DFT results

[r²SCAN] NaIBr3 (P-1) (remark: doubtful: it includes the strain energy of another functional's geometry): formation energy = -0.89 eV per atom
[HSE03] TiNb2Mo3 (P4/mmm), (110) surface, 6.7 Å film (remark: doubtful: it includes the strain energy of another functional's geometry): surface energy = 2.67 J/m²